crystal; symmetry; system; method; remark; isotropic component of the germanium-73 hyperfine tensor [MHz]; anisotropic ⁷³Ge hyperfine coupling constant b (A∥ = a + 2b) [MHz]
Ge; -; substitutional carbon atom neighboring a germanium vacancy, at the measured lattice, charge -1, spin 1/2, about Cs symmetry, nucleus: Ge with 4 Ge at 2.44 to 2.45 Å, 6.43 Å from the atom with the most spin; DD-PBE0 on HSE06 geometries; "sensitive to the k-mesh; the isotropic part lacks core polarization"; -1.61; -0.79
alpha-quartz GeO2; P3121; N on O's site next to interstitial H, charge +1, spin 1/2, about C1 symmetry, nucleus: Ge with 3 O at 1.71 to 1.73 Å and 1 N at 1.91 Å, 1.91 Å from the atom with the most spin, mean of 2 alike; PBEsol on HSE06 geometries; the isotropic part lacks core polarization; 11.8; 0.47